| Crystal | Case | Functional | Remark | Elastic constant C11 [GPa] | Elastic constant C12 [GPa] | Elastic constant C13 [GPa] | Elastic constant C33 [GPa] | Elastic constant C44 [GPa] |
|---|---|---|---|---|---|---|---|---|
| Be-Sn co-doped wurtzite GaN with 8.33% Be and 8.33% Sn on the cation sites | zero pressure, one Ga40Be4Sn4N48 SQS, single-domain state | DFT-HSE06 | not checked against measurements | 353 | 127 | 96 | 377 | 96 |
| B-doped wurtzite GaN with B on 4.17% of cation sites | (0001) thin film under -3% biaxial strain, one quasirandom Ga46B2N48 supercell, monodomain state | DFT (LDA) | not checked against measurements | 430 | 189 | 119 | 489 | 94 |